DFT results

Within hybrid DFT (HSE06), a substitutional Ta impurity at the Ga site (Ta_Ga) in GaP (charge 0, spin 1, about Td symmetry, nucleus: P with 4 Ga at 2.35 to 2.36 Å, 5.96 Å from the atom with the most spin, mean of 12 alike) (remark: the isotropic part lacks core polarization) is found to have a principal ³¹P hyperfine value (smallest in size) of 4.64 MHz, a principal ³¹P hyperfine value (middle in size) of 4.76 MHz and a principal ³¹P hyperfine value (largest in size) of 6.70 MHz.